r2SCAN meta-GGA predicts that an In atom (bonded to 5 O and 1 H; to 6 O without the defect; 2.03 Å from the defect) at an O vacancy holding one H (charge +1; as H on metal; the missing O was bonded to 1 In and 2 Ga; nearest metals Ga at 1.5 Å, Ga at 2.0 Å, In at 2.5 Å, In at 3.2 Å and Ga at 3.6 Å) in amorphous InGaZnO4 (cooled at 3 K/ps) (remark: such values missed their lab check, which had only other elements; a learned potential made the glass; includes a lasting rearrangement of the glass) has a ¹¹⁵In C_Q of -222 MHz and an EFG asymmetry parameter η of 0.52.